Computed values

1. Ca2NaIO6 (P2_1/c, #14): r²SCAN+rVV10 shear modulus 54 GPa, tensile modulus 135 GPa